Simulation summary

* 3-atom Cu cluster on bare hexagonal La2O3(0001), lowest-energy structure found, unreacted with the surface: r2SCAN+rVV10 (remark: this method missed its lab check) average adatom–adatom binding energy per atom of the cluster, isolated-adatom reference (positive = attractive) 0.99 eV, E$_{detach}$ (one atom to an isolated adatom) 1.29 eV, formation energy per atom relative to the bulk metal 1.74 eV, average binding energy per atom of the supported cluster, free-atom reference (positive = bound) 2.39 eV
* NF3 adsorbed on bare α-Al2O3(0001), coverage 0.73 per nm², intact: RPBE-D3//r2SCAN+rVV10 (remark: not checked against measurements; at best metastable, as a reacted form is lower in r2SCAN+rVV10) adsorption energy E$_{ads}$ (negative = exothermic) -0.34 eV